Computed values

1. Ge3N4 (space group No. 220), (110)-plane biaxial strain: -1.5%: MACE-MPA-0 (machine-learned potential) V/N 11.5 Å3/atom